According to r²SCAN + SOC, ordered Cd0.75Zn0.25O (space group Pmn2_1) (remark: The undoped crystal's own electrons and holes change the coefficient by 10 μV/K or more up to 10¹⁸ per cm³ at 300 K, up to 10¹⁹ at 600 K and up to 10²⁰ at 900 K, and the second set's often at heavier doping and lower temperature too. Those values, of which some even have their sign reversed, hang on the gap, and on giving electrons and holes the same relaxation time. r2SCAN usually makes a gap too narrow. HSE06 gives these bands a gap of 1.29 eV) has an intrinsic Seebeck coefficient at 300 K of -375 uV/K, an intrinsic Seebeck coefficient at 600 K of -188 uV/K and an intrinsic Seebeck coefficient at 900 K of -139 uV/K.
At the r²SCAN + SOC level, D022 VAl3 (remark: The undoped crystal's own electrons and holes change the coefficient by 10 μV/K or more up to 10²¹ per cm³ at 300 K, up to 10²¹ at 600 K and up to 10²¹ at 900 K, and the second set's often at heavier doping and lower temperature too. Those values hang on the overlap, and on giving electrons and holes the same relaxation time. HSE06 gives these bands no gap) shows an intrinsic Seebeck coefficient at 300 K of 2 uV/K, an intrinsic Seebeck coefficient at 600 K of 3 uV/K and an intrinsic Seebeck coefficient at 900 K of 5 uV/K.
According to r²SCAN + SOC, BaHfN2 (space group P4/nmm) has an intrinsic Seebeck coefficient at 900 K of -385 uV/K.
According to r²SCAN + SOC, KLaPdO3 (space group C2/m) (remark: The undoped crystal's own electrons and holes change the coefficient by 10 μV/K or more up to 10¹⁹ per cm³ at 600 K and up to 10²⁰ at 900 K, and the second set's often at heavier doping and lower temperature too. Those values, of which some even have their sign reversed, hang on the gap, and on giving electrons and holes the same relaxation time. r2SCAN usually makes a gap too narrow. HSE06 gives these bands a gap of 2.19 eV) has an intrinsic Seebeck coefficient along the direction of highest electrical conductivity at 600 K of -501 uV/K, an intrinsic Seebeck coefficient along the direction of highest electrical conductivity at 900 K of -360 uV/K, an intrinsic Seebeck coefficient along the second most conductive axis at 600 K of -600 uV/K, an intrinsic Seebeck coefficient along the second most conductive axis at 900 K of -412 uV/K, a S (undoped, third-best conducting axis, 600 K) of 382 uV/K and a S (undoped, third-best conducting axis, 900 K) of 157 uV/K.
According to HSE06 + SOC, α-TiNI (space group Pmmn) has an intrinsic Seebeck coefficient at 300 K of 14 uV/K, an intrinsic Seebeck coefficient at 600 K of 9 uV/K and an intrinsic Seebeck coefficient at 900 K of 20 uV/K.
At the HSE06 + SOC level, LuRh3C (space group Pm-3m) shows an intrinsic Seebeck coefficient at 300 K of -11 uV/K, an intrinsic Seebeck coefficient at 600 K of -7 uV/K and an intrinsic Seebeck coefficient at 900 K of 8 uV/K.
According to HSE06 + SOC, Y3Cu3Sb4 (space group I-43d) has an intrinsic Seebeck coefficient at 300 K of -340 uV/K, an intrinsic Seebeck coefficient at 600 K of -200 uV/K and an intrinsic Seebeck coefficient at 900 K of -130 uV/K.
According to HSE06 + SOC, Cd2OTe (space group I-42d) has a thermoelectric power of the undoped crystal parallel to the a axis at 300 K of -587 uV/K, a thermoelectric power of the undoped crystal parallel to the a axis at 600 K of -280 uV/K, a thermoelectric power of the undoped crystal parallel to the a axis at 900 K of -194 uV/K, a Seebeck tensor component Scc at 300 K without doping of -542 uV/K, a Seebeck tensor component Scc at 600 K without doping of -243 uV/K and a Seebeck tensor component Scc at 900 K without doping of -160 uV/K.
At the r²SCAN + SOC level, ScIrGe (space group Pnma) (remark: The undoped crystal's own electrons and holes change the coefficient by 10 μV/K or more up to 10²¹ per cm³ at 300 K, up to 10²¹ at 600 K and up to 10²¹ at 900 K, and the second set's often at heavier doping and lower temperature too. Those values, of which some even have their sign reversed, hang on the overlap, and on giving electrons and holes the same relaxation time. HSE06 gives these bands no gap) shows an intrinsic Seebeck coefficient at 300 K of -3 uV/K, an intrinsic Seebeck coefficient at 600 K of -4 uV/K and an intrinsic Seebeck coefficient at 900 K of -5 uV/K.
According to r²SCAN + SOC, AlGeTe (space group R-3m) (remark: The undoped crystal's own electrons and holes change the coefficient by 10 μV/K or more up to 10¹⁸ per cm³ at 900 K, and the second set's often at heavier doping and lower temperature too. Those values hang on the gap, and on giving electrons and holes the same relaxation time. r2SCAN usually makes a gap too narrow. HSE06 gives these bands a gap of 1.20 eV) has a thermoelectric power of the undoped crystal parallel to the a axis at 600 K of -715 uV/K, a thermoelectric power of the undoped crystal parallel to the a axis at 900 K of -498 uV/K, a Seebeck tensor component Scc at 600 K without doping of 580 uV/K and a Seebeck tensor component Scc at 900 K without doping of 350 uV/K.
At the r²SCAN + SOC level, CuScSb2S5 (space group Cmc21) (remark: The undoped crystal's own electrons and holes change the coefficient by 10 μV/K or more up to 10¹⁸ per cm³ at 900 K, and the second set's often at heavier doping and lower temperature too. Those values hang on the gap, and on giving electrons and holes the same relaxation time. r2SCAN usually makes a gap too narrow. HSE06 gives these bands a gap of 1.53 eV) shows a thermoelectric power of the undoped crystal parallel to the a axis at 600 K of -330 uV/K, a thermoelectric power of the undoped crystal parallel to the a axis at 900 K of -264 uV/K, a Seebeck tensor component Sbb at 600 K without doping of -898 uV/K, a Seebeck tensor component Sbb at 900 K without doping of -650 uV/K, a Seebeck tensor component Scc at 600 K without doping of -71 uV/K and a Seebeck tensor component Scc at 900 K without doping of -49 uV/K.
According to HSE06 + SOC, ordered CuIn0.5Al0.5Se2 (space group I-4) has a thermoelectric power of the undoped crystal parallel to the a axis at 900 K of -575 uV/K and a Seebeck tensor component Scc at 900 K without doping of -504 uV/K.